4H-SiC, Au substituting for Si, 4H, Si(h) site, neutral charge state, 3 unpaired electrons, directionally averaged by HSE06 (partly with r2SCAN force constants) + T-matrix and Boltzmann transport (remark: the same calculation in r2SCAN missed its lab check; leaves out scattering by the defect's spin or reorientation; rough, as it's largely extrapolated to long waves; from a small supercell, whose images affect the defect strongly) -> lattice part of the thermal conductivity at 300 K with 1 × 10²¹ defects per cm³ 36.0 W m⁻¹ K⁻¹